Q: What does r2SCAN give for the potassium manganese phosphide K₂MnP (#129)?
A: The largest atomic moment is 3.77 μB, the magnetisation is 0.00 T, the size of the spin polarisation at Fermi level is 0.0 % and the lead of parallel spins over the best other order is -403 meV per magnetic atom.

Q: What does r2SCAN give for the Au-Hg-In compound Au₂HgIn₃ (#224)?
A: The volume is 24 Å³ per atom.

Task: estimate the HSE06 result for AlICl6 (C2/m).
Answer: computed band gap 3.3 eV

Q: What does r2SCAN give for the hafnium mercury selenide Hf₂HgSe (#187)?
A: The shear modulus is 17 GPa and the Young's modulus is 48 GPa.

Task: estimate the HSE06 result for NiMg₄SiH₄ (#12).
Answer: computed band gap 0.4 eV

Q: What does PBE give for Sr₃AsBr₃ (#221)?
A: The density is 3.86 g/cm³, the energy above competing phases is -66 meV/atom and the cohesive energy is 3.55 eV/atom.

Q: What does r2SCAN give for the vanadium molybdenum ruthenium phosphide V₂MoRuP₄ (#7)?
A: The largest atomic moment is 1.10 μB, the magnetisation is 0.00 T, the size of the spin polarisation at Fermi level is 0.0 % and the lead of parallel spins over the best other order is -4.6 meV per magnetic atom.

Task: estimate the r2SCAN result for TaCsB₂O₆ (#38).
Answer: density 4.90 g/cm³ and cohesive energy 6.57 eV/atom

Q: What does r2SCAN+rVV10 give for β-cadmium dihydroxide?
A: The formation energy is -1.2 eV per atom.
Experimentally, Cd(OH)2 (P-3m1) has a formation enthalpy of -560.7 kJ/mol, or -1.162 eV/atom (298 K, precipitate).

Task: estimate the r2SCAN result for Ca₂TlSbTe₄ (#160).
Answer: bulk modulus 28 GPa

Task: estimate the HSE06 result for chromic sulfide (Cr₂S₃) (#167).
Answer: largest atomic moment 2.86 μB, magnetisation 0.82 T and lead of parallel spins over the best other order 30 meV per magnetic atom
Measurements on Cr2S3 (hexagonal) find an ordered moment of 2.1 μB (for Cr, neutron diffraction).

Task: estimate the PBE result for the cobalt manganese sulfide Co₂MnS₆ (#14).
Answer: shear modulus 94 GPa and Young's modulus 227 GPa